bixbyite In₂O₃ (space group #206), aluminum–molybdenum complex (Al_In–Mo_In), charge +1, spin 1, on the In site with 6 O at a mean 2.18 Å and the In site with 6 O at a mean 2.19 Å, about C1 symmetry, nucleus: In with 6 O at 2.13 to 2.26 Å, 3.39 Å from the atom with the most spin by PBEsol on HSE06 geometries (remark: not a gapped ground state in this method) → e²Qq/h of ¹¹⁵In 134 MHz, spin density integrated over the atom's Voronoi cell 0.010 electrons